crystal; symmetry; case; theory; result
CoNi7; Fm-3m; -; BLYP; "DOS within ~0.2 eV of E_F 1.520 states/eV per atom; near-E_F spin polarization -80.97 %; max. atomic spin moment m_s 1.660 μ_B"
ScPt6Cu intermetallic; P4/mmm; -; BEEF-vdW; DOS within ~0.2 eV of E_F 1.002 states/eV per atom
Ag2CuBiO4; P1; -; r2SCAN meta-GGA; DOS within ~0.2 eV of E_F 0.430 states/eV per atom
Ti2HfNbRu4 intermetallic; P4/mmm; -; r2SCAN+D3(BJ); DOS within ~0.2 eV of E_F 0.437 states/eV per atom
CaLa2Ga3 intermetallic; P4/mmm; -; DFT (PBEsol); DOS within ~0.2 eV of E_F 0.787 states/eV per atom
Ir2Ru intermetallic; Immm; -; r2SCAN meta-GGA; "DOS within ~0.2 eV of E_F 0.837 states/eV per atom; ⟨v_F⟩ 6.208 10⁵ m/s; orientationally averaged unscreened plasma frequency 9.220 eV; orientation-averaged ρλ product 4.528 10⁻¹⁶ Ω m²"
AgIr2Cu; P4/mmm; on the lattice of RuIr2Cu; r2SCAN meta-GGA; "DOS within ~0.2 eV of E_F 1.470 states/eV per atom; ⟨v_F⟩ 3.159 10⁵ m/s; orientationally averaged unscreened plasma frequency 7.014 eV; ab-plane unscreened plasma frequency 7.589 eV; intraband plasma energy for polarisation parallel to the c axis 5.690 eV; orientation-averaged ρλ product 4.854 10⁻¹⁶ Ω m²"
La2PdCuGe2; P-6m2; at 3 GPa; HSE06 hybrid DFT; DOS within ~0.2 eV of E_F 0.392 states/eV per atom
YNi2B2C; I4/mmm; under biaxial strain of +2.4% in the (100) plane, other dimensions fixed; TASK; DOS within ~0.2 eV of E_F 0.507 states/eV per atom
La2Ge2Se; R-3m; at the lattice parameters of La2Ge2Te; GAM; DOS within ~0.2 eV of E_F 0.624 states/eV per atom
lithium cobalt phosphide (LiCo2P2); I4/mmm; -; DFT-LDA; DOS within ~0.2 eV of E_F 0.539 states/eV per atom
YPt4In intermetallic; F-43m; -; GAM; DOS within ~0.2 eV of E_F 0.606 states/eV per atom
Nb3Ru intermetallic; Immm; -; DFT (PBEsol); "DOS within ~0.2 eV of E_F 0.608 states/eV per atom; ⟨v_F⟩ 5.221 10⁵ m/s; orientationally averaged unscreened plasma frequency 6.021 eV; orientation-averaged ρλ product 9.239 10⁻¹⁶ Ω m²; relative energy E_rel (reference: P4/mmm structure) 20.05 meV atom⁻¹"
IrAl5 intermetallic; Pmmm; (010) in-plane biaxial strain of +1.6%; rev-vdW-DF2; DOS within ~0.2 eV of E_F 0.360 states/eV per atom
CaCu2Zn2 intermetallic; I4/mmm; -; DFT-LDA; DOS within ~0.2 eV of E_F 0.444 states/eV per atom
Pt4Ag intermetallic; I4/m; -; LDA (VWN); DOS within ~0.2 eV of E_F 1.231 states/eV per atom
scandium nickel silicide (Sc2Ni2Si); Immm; (001) in-plane biaxial strain of -1.5%; HSE12s; "DOS within ~0.2 eV of E_F 0.521 states/eV per atom; strain energy 5.766 meV atom⁻¹; mean biaxial stress (tension positive) -3.854 GPa"
Zr2TaN3; Immm; -; r2SCAN-L; DOS within ~0.2 eV of E_F 0.369 states/eV per atom
BaNi2P4; Immm; -; DFT (PBEsol); DOS within ~0.2 eV of E_F 0.321 states/eV per atom
HfRh2Zn intermetallic; Fm-3m; -; HSE06 hybrid DFT; DOS within ~0.2 eV of E_F 0.122 states/eV per atom
Nb2C; P42/mnm; -; DFT (PBEsol); "DOS within ~0.2 eV of E_F 0.524 states/eV per atom; orientationally averaged unscreened plasma frequency 4.822 eV; ab-plane unscreened plasma frequency 4.749 eV; intraband plasma energy for polarisation parallel to the c axis 4.964 eV; orientation-averaged ρλ product 10.73 10⁻¹⁶ Ω m²; ρλ figure of merit for basal-plane transport 11.03 10⁻¹⁶ Ω m²"
TaTi2SiC4; P3m1; -2.4% axial strain in the [0001] direction; HSE06 hybrid DFT; "DOS within ~0.2 eV of E_F 0.188 states/eV per atom; strain energy 4.961 meV atom⁻¹; uniaxial stress (+ tensile, − compressive) -5.060 GPa"
Sr2RuGa intermetallic; R3m; under biaxial strain of +1.5% in the (0001) plane, other dimensions fixed; MS-PBEl; "DOS within ~0.2 eV of E_F 0.821 states/eV per atom; ⟨v_F⟩ 3.706 10⁵ m/s; strain energy 4.318 meV atom⁻¹; mean biaxial stress (tension positive) 1.441 GPa"
IrRh3 intermetallic; P-6m2; -; DFT (PBEsol); "DOS within ~0.2 eV of E_F 1.479 states/eV per atom; ⟨v_F⟩ 4.096 10⁵ m/s; orientationally averaged unscreened plasma frequency 8.225 eV; ab-plane unscreened plasma frequency 7.829 eV; intraband plasma energy for polarisation parallel to the c axis 8.964 eV; orientation-averaged ρλ product 3.818 10⁻¹⁶ Ω m²"
platinum iridium silicide (Pt2IrSi3); P4/mmm; -; LDA (VWN); DOS within ~0.2 eV of E_F 0.444 states/eV per atom
HfMoSe3Te; P3m1; -; DFT-LDA; DOS within ~0.2 eV of E_F 0.338 states/eV per atom
strontium silicide (SrSi2); R-3m; -; r2SCAN meta-GGA; "DOS within ~0.2 eV of E_F 0.159 states/eV per atom; orientationally averaged unscreened plasma frequency 2.567 eV; ab-plane unscreened plasma frequency 2.727 eV; orientation-averaged ρλ product 47.47 10⁻¹⁶ Ω m²; ρλ figure of merit for basal-plane transport 40.23 10⁻¹⁶ Ω m²; (ρλ)_c 74.18 10⁻¹⁶ Ω m²"
zirconium telluride (ZrTe2); R-3m; ε = +2.4% along [11-20], all other strain components zero; HSEsol+SOC; "DOS within ~0.2 eV of E_F 0.165 states/eV per atom; ⟨v_F⟩ 4.522 10⁵ m/s"
TaMoSe2Te2; P3m1; (0001) in-plane biaxial strain of -1.6%; HSE06 hybrid DFT; DOS within ~0.2 eV of E_F 0.384 states/eV per atom
AuPd2Zn; I4/mmm; -; HSE06 hybrid DFT; "DOS within ~0.2 eV of E_F 0.196 states/eV per atom; ⟨v_F⟩ 11.55 10⁵ m/s"
AlBNP; Pmm2; -1.2% axial strain in the [001] direction; rSCAN; DOS within ~0.2 eV of E_F 0.148 states/eV per atom
Hf6N2O; P-31m; P = 7.5 GPa; DFT (PBEsol); DOS within ~0.2 eV of E_F 0.657 states/eV per atom